DFT results

crystal; space group; system; functional; remark; result
NiSi2; Fm-3m; random distribution of interstitial nitrogen, N_defects/N_sites = 5.8/100, static ions, directional average; PBEsol + Kubo-Greenwood; "not checked against measurements; not fully relaxed"; "electrical resistivity in the T → 0 limit 109 μΩ cm; residual resistivity per unit defect concentration 19 μΩ cm per % of sites"
NiSi; Pnma; random substitution of silicon by nickel, concentration 12% on the silicon sublattice, 6.2 per 100 sites overall, frozen ions, orientationally averaged; r²SCAN + Kubo-Greenwood on PBEsol geometries; "not checked against measurements; many defects may have changed form on relaxing; a cell changed shape, which a film might not allow; not fully relaxed"; "electrical resistivity in the T → 0 limit 93.4 μΩ cm; residual resistivity per unit defect concentration 15 μΩ cm per % of sites"
TiN with an amorphous structure; -; quenched from the melt, no thermal motion; LDA + Kubo-Greenwood on PBEsol geometries; "the same calculation in r2SCAN missed its lab check on glasses; one sample is partly crystalline; a learned potential made the glass"; resistivity at 0 K 238 μΩ cm
Ta36Si24N40 with an amorphous structure; -; quenched from the melt, no thermal motion; PBEsol + Kubo-Greenwood; "the same calculation in r2SCAN missed its lab check on glasses; the true value may be far higher, owing to localization; such Si-rich glasses come out far too low; a learned potential made the glass"; resistivity at 0 K 312 μΩ cm
HfN; Fm-3m; vacancies created by randomly removing N atoms, concentration 12% on the nitrogen sublattice, 5.8 per 100 sites overall, frozen ions, orientationally averaged; r²SCAN + Kubo-Greenwood on PBEsol geometries; not checked against measurements; "electrical resistivity in the T → 0 limit 70.3 μΩ cm; residual resistivity per unit defect concentration 12 μΩ cm per % of sites"
TiSi2; Cmcm; random distribution of interstitial oxygen, N_defects/N_sites = 12.1/100, static ions, directional average; LDA + Kubo-Greenwood on PBEsol geometries; "not checked against measurements; a cell changed shape, which a film might not allow"; "electrical resistivity in the T → 0 limit 167 μΩ cm; residual resistivity per unit defect concentration 14 μΩ cm per % of sites"
Mo; Im-3m; random distribution of interstitial carbon, N_defects/N_sites = 3.0/100, static ions, directional average; PBEsol + Kubo-Greenwood; not checked against measurements; "electrical resistivity in the T → 0 limit 17.5 μΩ cm; residual resistivity per unit defect concentration 5.8 μΩ cm per % of sites"
TaC; Fm-3m; randomly placed Mo atoms on Ta sites, 2.9 per 100 lattice sites, or 6% of the Ta sites, atoms at rest, averaged over directions; PBEsol + Kubo-Greenwood; not checked against measurements; "electrical resistivity in the T → 0 limit 13.6 μΩ cm; residual resistivity per unit defect concentration 4.7 μΩ cm per % of sites"
ZrN; Fm-3m; random substitution of zirconium by silicon, concentration 24% on the zirconium sublattice, 12.0 per 100 sites overall, frozen ions, orientationally averaged; r²SCAN + Kubo-Greenwood on PBEsol geometries; "not checked against measurements; the lattice partly rebuilt itself on relaxing"; "electrical resistivity in the T → 0 limit 173 μΩ cm; residual resistivity per unit defect concentration 14 μΩ cm per % of sites"
VSi2; P6222; random substitution of vanadium by silicon, concentration 10% on the vanadium sublattice, 3.2 per 100 sites overall, frozen ions, orientationally averaged; r²SCAN + Kubo-Greenwood on PBEsol geometries; "not checked against measurements; the host has few or slow carriers, so it may be off severalfold"; "electrical resistivity in the T → 0 limit 158 μΩ cm; residual resistivity per unit defect concentration 50 μΩ cm per % of sites"
CoSi2; Fm-3m; random distribution of interstitial hydrogen, N_defects/N_sites = 5.8/100, static ions, directional average; PBEsol + Kubo-Greenwood; "not checked against measurements; the extrapolation to zero broadening is over 20% unsure"; "electrical resistivity in the T → 0 limit 7.5 μΩ cm; residual resistivity per unit defect concentration 1.3 μΩ cm per % of sites"
WC; P-6m2; vacancies created by randomly removing C atoms, concentration 12% on the carbon sublattice, 5.9 per 100 sites overall, frozen ions, orientationally averaged; PBEsol + Kubo-Greenwood; "not checked against measurements; the extrapolation to zero broadening is over 20% unsure"; "electrical resistivity in the T → 0 limit 113 μΩ cm; residual resistivity per unit defect concentration 19 μΩ cm per % of sites"